Q: What does r2SCAN+rVV10 give for a (401)-oriented surface of InAsSe (Pnma, orthorhombic)?
A: The E_surf is 0.62 J m⁻².

Task: estimate the r²SCAN result for the (111) surface of spinel MgRh2O4 (Fd-3m).
Answer: E_surf 1.97 J m⁻²

Task: estimate the r²SCAN result for a (111)-oriented surface of InPt₇ (Fm3̄m, cubic).
Answer: E_surf 1.48 J m⁻²

Q: What does r²SCAN give for a (102)-oriented surface of Al₂SbP (I4̄2d, tetragonal)?
A: The E_surf is 0.79 J m⁻².